crystal & symmetry & theory & remark & energy of mixing from Hg2SiS4 and Hg2SiSe4 in the I-4 structure [meV/atom] \\
\hline
Hg2SiSe2S2 & P1 & r2SCANh & doubtful: it includes the strain energy of another functional's geometry & 1.411 \\